Calculated properties

compound	symmetry	system	method	remark	result
CH3C(O)2CHC(CH3)O* → CH3C(O)2CHC(CH2)O* + H* on Ru(10-11)	-	-	optB88-vdW//rev-vdW-DF2	not checked against measurements	reaction energy (each species adsorbed separately) -0.45 eV
SiCl4 adsorbate on hydroxylated monoclinic HfO2(-111) with surface densities of 2.3 nm⁻² terminal OH, 2.3 nm⁻² bridging OH and 2.3 nm⁻² H2O	-	coverage 0.76 × 10¹⁴ cm⁻², molecular state	RPBE-D3//r²SCAN+rVV10	not checked against measurements; at best metastable, as a reacted form is lower in r2SCAN+rVV10; a bond of the surface opens	adsorption energy (negative if bound) -0.71 eV
Ru_Mo with an adjacent S vacancy in freestanding single-layer 2H-MoS2	-	-	HSE06 hybrid DFT	such values missed their lab check	transition level above valence band (+1/0) 0.39 eV; transition level below conduction band (+1/0) 1.83 eV; transition level relative to the vacuum level (+1/0) -5.98 eV; transition level above valence band (0/-1) 1.86 eV; transition level below conduction band (0/-1) 0.36 eV; transition level relative to the vacuum level (0/-1) -4.51 eV
cubic NiAl (nickel monoaluminide)	Pm-3m	freestanding nanowire (growth direction [100], diameter 1.29 nm), 32 atoms per unit cell, composition Al16Ni16	r2SCAN meta-GGA	not checked against measurements	excess energy over the bulk crystal (0 K) 0.517 eV/atom; excess energy per nominal surface area (0 K) 2.28 J/m²
bixbyite diindium trioxide	-	Ba_{In} defect, Wyckoff 8a site with 6 O neighbours, mean distance 2.18 Å, under the most favourable growth conditions, Δμ_Ba = -4.82 eV and Δμ_In = -2.98 eV relative to the elemental phases	r²SCAN with HSE06 band edges + a polaron self-interaction correction	not converged with the cell's size; not checked against measurements	formation energy with Fermi level at valence band top (charge 0) 3.35 eV
the reaction Si3H8* + F* → SiH3SiH2SiH2* + HF* on Si-terminated C54-TiSi2(111)	-	-	optB88-vdW//rev-vdW-DF2	the same calculation in rev-vdW-DF2 missed its lab check	activation barrier from the separately adsorbed reactants 1.55 eV
H2O adsorbed on fluorinated anatase TiO2(001), with 4.7 terminal F per nm²	-	coverage 0.78 × 10¹⁴ cm⁻², molecular state	rev-vdW-DF2//r²SCAN+rVV10	not checked against measurements; the real surface's reconstruction is left out	adsorption energy (negative if bound) -0.83 eV
aqueous conversion of [Zr(C3H3O4)(OH)(H2O)5]²⁺ (dodecahedral, singlet, ligand bound by 2 carboxyl O, protonated at carboxyl O) to [Zr(C3H3O4)(OH)(H2O)4]²⁺ (pentagonal bipyramidal, singlet, ligand bound by 2 carboxyl O, protonated at carboxyl O)	-	balanced by liquid water; ligand, in any protonation state: malonate	LC-ωPBE-D3(BJ)/SMD//B3LYP-D4 with no outer waters	not checked against measurements	standard Gibbs energy change at 25 °C -10.9 kJ/mol
α-aluminum(III) oxide	R-3c	Sb_{Al} defect, charge +1, spin 1/2, about C3 symmetry, nucleus: O with 3 Al at 1.85 to 1.97 Å and 1 Sb at 2.04 Å, 2.04 Å from the atom with the most spin, mean of 3 alike	r²SCAN on HSE06 geometries	this charge is never the stable one	quadrupole coupling eQVzz/h of ¹⁷O 2.60 MHz; net spin on the atom (in its Voronoi cell) 0.157 electrons
one Y atom on free-standing monolayer 1H-NbS2 with one S vacancy in the upper face	-	-	r²SCAN+rVV10 on rev-vdW-DF2 geometries	this method missed its lab check; noisy, as this method makes the sheet falsely magnetic; a site away from the opening is lower	binding energy (at its deepest site, against the free atom, positive if bound) 6.68 eV; energy relative to an adatom on the pristine sheet (at its deepest site) 0.34 eV
amorphous SiO2 film surface with an areal OH density of 4.1/nm²	-	reaction [C2H2N3]* + MoO2Cl2 → Cl* + [C2H2N3]MoO2Cl at a full inhibitor layer of 1,2,4-triazole (bound by triazole + OH* → C2H2N3* + H2O; 3.4 per nm²), 1.45 nm² surface unit cell, gas-phase pressure of 10 Pa	transition-state theory on rev-vdW-DF2//r²SCAN+rVV10	not checked against measurements; from a constrained structure, not a true saddle; one patch of a glass that a learned potential made; the slab has a lower form; with estimated vibrations	Arrhenius activation energy of the reaction from the adsorbed state (400 °C) 1.76 eV; log10 of the rate constant of the reaction from the adsorbed state in s⁻¹ (400 °C) 0.0; log10 of the reverse rate constant in s⁻¹ (400 °C) 5.8; log10 of the reaction probability per collision (400 °C) -11.2
clean TiN (100) facet	-	reaction Ru(EtCp)2 → C14H17Ru* + H* (by C-H scission, on the surface's metal atoms; Ru(EtCp)2 = bis(ethylcyclopentadienyl)ruthenium) at a full inhibitor layer of hexamethyldisilazane (bound by SiMe3(NHSiMe3) → Si2C6H18N* + ½ H2; 1.7 per nm²), less one molecule per cell,, 1.78 nm² surface unit cell, gas-phase pressure of 10 Pa	transition-state theory on r²SCAN+rVV10	not checked against measurements; assumes that the H is carried off; from a constrained structure, not a true saddle; its electronic state is in doubt; other bonds change too; with estimated vibrations	log10 of the net rate per site in s⁻¹, ignoring competing reactions (150 °C) 2.5; log10 of the net rate per site in s⁻¹, ignoring competing reactions (250 °C) 2.3; log10 of the net rate per site in s⁻¹, ignoring competing reactions (350 °C) 1.8
MoOCl4* dissociation to MoOCl3* + Cl* over Si-precovered, Si-terminated tetragonal MoSi2(112) (16.9 adatoms/nm²)	-	supercell area of 1.24 nm²	harmonic transition-state theory on r²SCAN+rVV10//rev-vdW-DF2	the same calculation in rev-vdW-DF2 missed its lab check on clean surfaces' barriers; the surface itself rearranges; the layer rearranges into a lower form than its reference; the layer has a lower arrangement that the search missed; the saddle has no imaginary mode on a rigid slab; counts from the reactant's rearranged layer; the saddle is mainly another motion than the bond's breaking; may be too fast, as any rise to the separated fragments isn't counted	log10 of the forward rate constant in s⁻¹ (200 °C) 9.2; log10 of the forward rate constant in s⁻¹ (300 °C) 9.8; log10 of the forward rate constant in s⁻¹ (400 °C) 10.2
free pair of neutral helium and selenium atoms	-	pair energy minus the sum of the isolated-atom energies, lowest state found	scalar-relativistic ωB97M-V	not checked against measurements	interaction energy (2.2 Å apart) 0.364 eV; interaction energy (2.4 Å apart) 0.177 eV; interaction energy (2.6 Å apart) 0.083 eV; interaction energy (2.8 Å apart) 0.037 eV
Gd-doped antipolar orthorhombic Pbca Hf0.5Zr0.5O2 with 6.25% Gd on the cation sites and 1.56% charge-compensating O vacancies on the O sites	-	Hf15Zr15Gd2O63 SQS supercell, one configuration, matched to the polar phase's (001) plane at -1% biaxial strain, own lowest-energy orientation	r²SCAN+rVV10	not checked against measurements	shortest edge of the pseudocubic cell 5.007 Å; middle edge of the pseudocubic cell 5.121 Å; longest edge of the pseudocubic cell 5.216 Å
single Zn-for-Rh substitution 2.3 Å under the mixed Al–Rh termination of RhAl(110)	-	-	r²SCAN+rVV10 on rescaled rev-vdW-DF2 geometries	the same calculation in rev-vdW-DF2 missed its lab check on pure metals	substitution energy (Zn taken from solid Zn, Rh returned to solid Rh) 2.08 eV; segregation energy (from the like site 4.3 Å deep, negative if this site is favored) -0.63 eV